[r2SCAN+SOC] Hf4C3N [R-3m], neutral N vacancy, 32-atom supercell, referenced to the pure elements (remark: doubtful: it includes the strain energy of another functional's geometry): energy of formation = 3.74 eV